compound  symmetry  system  method  remark  result
In2Al2PAs3  P-4m2  -  DFT-PBEsol  -  polycrystalline shear modulus in the Voigt-Reuss-Hill approximation 34.07 GPa; aggregate Young's modulus Y (VRH) 87.31 GPa; stiffness matrix element C11 119.6 GPa; stiffness matrix element C12 29.32 GPa; stiffness matrix element C13 51.46 GPa
Sc2Ti4O11  C2/m  -  DFT-PBEsol  -  V/N 12 Å3/atom
Cd2Mg2SeTe3  R3m  -  DFT-PBEsol  -  V/N 32 Å3/atom
ZrGe2S5Te  Cm  -  rVV10  doubtful: the gap is so narrow that the bands may be inverted  electron band mass 0.14 mₑ
MgP2  Pna21  -  DFT (LDA)  doubtful: it includes the strain energy of another functional's geometry  formation energy from the elements -0.4 eV/atom
MgHfGa2  P4/mmm  -  DFT (LDA)  -  elastic Debye temperature θD 358.1 K
stannite Cu2CdSnSe4  I-42m  -  DFT-PBEsol  -  stiffness matrix element C44 29.48 GPa; polycrystalline Poisson's ratio ν (Hill average) 0.347; longitudinal sound speed in the polycrystalline material 3.953 km/s; S-wave velocity of the polycrystalline material 1.915 km/s; elastic Debye temperature θD 221.9 K
BiSbNb2O8  I-4  -  DFT-PBEsol  -  V/N 13 Å3/atom
YGaSe2  Pm  in the LaGaSe2 lattice  DFT-PBEsol  -  computed VBM–CBM gap 0.6 eV
Cs2RbAsF6  Fm-3m  -  DFT-HSE06  without LO-TO splitting  top zone-centre optical mode 479 cm⁻¹
In3GaP4  Pm  -  PET-MAD-S 1.6+D3(BJ) (machine-learned potential)  without LO-TO splitting  top zone-centre optical mode 358 cm⁻¹
PbCdS2  C2/m  -  rVV10  -  highest Gamma-point phonon wavenumber of the calculated cell 244.2 cm⁻¹